DFT results

formula & symmetry & case & theory & work function [eV] \\
\hline
C₂NbW(110) surface & P4/mmm & film 4.4 angstroms in thickness & optB86b-vdW & 4.09 \\
TiGeSi & Fdd2 & (010) surface, 8.6 Å film & PBE & 3.70 \\